formula & symmetry & case & functional & result \\
\hline
LaAuCu2 & Cmcm & - & SevenNet-l3i5 (machine-learned potential) & heat of formation -0.4 eV per atom \\
Mg3Hg2SeTe4 & R3m & +2% biaxial strain in the (0001) plane, other dimensions held & DFT-HSE06 & average nearest-neighbor distance ⟨d$_{NN}$⟩ 2.795 Å; shortest Mg nearest-neighbour distance 2.740 Å; longest Mg–neighbour distance in the first coordination sphere 2.835 Å \\